Computed values

- In$_{3}$Ga$_{2}$AlSb$_{6}$ [P3m1], P3m1 order with 12% unlike pairs: PBE (remark: doubtful: it includes the strain energy of another functional's geometry) ΔE$_{f}$ -0.1 eV/atom
- Ti$_{2}$VCN$_{2}$ [P$\bar{3}$m1]: MS2 (remark: doubtful: it includes the strain energy of another functional's geometry) ΔE$_{f}$ -1.3 eV/atom
- GaAlO$_{3}$ [R3m]: PBE+D3(BJ) ΔE$_{f}$ -2.3 eV/atom
- lithium metathioborate (LiBS$_{2}$) [P3m1]: LDA ΔE$_{f}$ -0.7 eV/atom
- BeZn$_{2}$S$_{2}$Se [Imm2]: PBEsol ΔE$_{f}$ -0.8 eV/atom
- ordered Hf$_{0.5}$Ti$_{0.5}$Ge [Cmmm]: optB86b-vdW ΔE$_{f}$ -0.5 eV/atom
- PbHgSTe [R3m]: PBEsol ΔE$_{f}$ -0.1 eV/atom
- YPt$_{2}$CdP [P4/nmm]: PBE ΔE$_{f}$ -0.6 eV/atom